DFT results

Task: estimate the r²SCAN+rVV10 result for a loss peak (mostly the O-H stretch of weakly hydrogen-bonded OH bonded to Si) in the infrared difference spectrum (after less before, reacting groups only, field normal to the surface, 20 cm-1 line width) of the step O-HfCl3* + MeNH2 → O-HfCl2(NHMe)* + HCl (earlier: HfCl4 binds at O-H and loses Cl as HCl) on hydroxylated α-cristobalite SiO2(101) (single silanols, 4.9 OH/nm²) (1.6 nm² supercell) (remark: not checked against measurements; the product may have lower forms).
Answer: integrated IR intensity of a single line as high as the loss peak, per cell 73 km/mol